We ran DFT (PBEsol) on Ag incorporated on the Ni sublattice (5-fold site) in orthorhombic La2PtNi3As4 (C222) (1 in every 9 substituted) and found that its substitutional energy is 1.4 eV.

When tetragonal Ag5Ga4(110) surface (I4/mmm) (thickness t = 21.0 Å) is calculated with GAM, the density of states within about 0.2 eV of the Fermi energy is 0.311 states/eV per atom.

When trigonal Pt2AuSn6(10-10) surface (P-31m) (thickness t = 11.5 Å) is calculated with r2SCAN meta-GGA, the surface energy σ is 0.9 J m-2.

We ran r2SCAN meta-GGA on rhombohedral RbLaSe2(11-20) surface (R-3m) (thickness t = 4.4 Å) and found that its surface energy σ is 0.5 J m-2.